Computed values

r2SCAN+rVV10 predicts that a single Mo adatom on Mo(110) with Ge in a quarter of its top layer (remark: the added element's arrangement is assumed) has a distance to the nearest Mo atom (at its lowest site) of 2.35 Å, a height above the clean surface's outermost atom (at its lowest site) of 1.57 Å, a Bader charge (at its lowest site) of -0.02 e and a magnitude of its Hirshfeld spin moment (at its lowest site) of 0.00 μB.